## HgZnTe2 [P1], Bi substituting for Zn (site 1 of 3), 1 in 6
PET-OMAD-S+D3(BJ) (machine-learned potential) results
ΔE<sub>sub</sub>: 1.0 eV

## Mg<sub>2</sub>Ga [No. 189]
DFT-PBEsol results
DOS within ~0.4 eV of E<sub>F</sub>: 0.415 states/eV per atom